Calculated properties

Within r2SCAN with semicore states, an O atom (bonded to 1 In and 2 Ga at 1.82 to 2.19 Å) in amorphous-phase InGaZnO4 (melt-quench model no. 7, without defects) (remark: such values missed their lab check; a learned potential made the glass) is found to have a nuclear quadrupole coupling constant C_Q of ¹⁷O of 4.99 MHz.